| compound | symmetry | system | method | remark | maximum zone-center phonon frequency (no LO-TO splitting) [1/cm] |
|---|---|---|---|---|---|
| RuIn<sub>3</sub> | P4<sub>2</sub>/mnm, tetragonal | under biaxial strain of +2% in the (110) plane, other dimensions fixed | DFT (PBEsol) | without LO-TO splitting | 241 |
| MoZn<sub>2</sub> | R-3m, rhombohedral | - | HSE06 hybrid DFT | without LO-TO splitting | 233 |
| B<sub>3</sub>PAsSb | P3m1, trigonal | at a pressure of 8 GPa | DFT (PBEsol) | without LO-TO splitting | 829 |
| BaHfTe3 | R-3c | - | DFT (PBEsol) | without LO-TO splitting | 183 |
| Li<sub>5</sub>AgCu<sub>4</sub> | Cmmm, orthorhombic | - | r2SCAN meta-GGA | without LO-TO splitting | 446 |
| Al<sub>2</sub>GaP<sub>3</sub> | R3, rhombohedral | - | r2SCAN meta-GGA | without LO-TO splitting | 439 |
| B5N3PAs | Imm2 | at 8 GPa | r2SCAN meta-GGA | without LO-TO splitting | 1066 |
| SrOBr | C2/m, monoclinic | lattice parameters set to CaOBr values | HSE06+D3 | without LO-TO splitting | 963 |
| Ni<sub>2</sub>B | C2/m, monoclinic | - | DFT (PBEsol) | without LO-TO splitting | 694 |
| BaRh<sub>2</sub>Sb | R-3m, rhombohedral | - | r2SCAN meta-GGA | without LO-TO splitting | 208 |
| BiCu<sub>2</sub>Sn<sub>4</sub> | R-3m, rhombohedral | - | SevenNet-0 (machine-learned potential) | without LO-TO splitting | 134 |
| CrCu<sub>2</sub>Pd | P4/mmm, tetragonal | lattice parameters set to CrPt<sub>2</sub>Pd values | HSE06 hybrid DFT | without LO-TO splitting | 204 |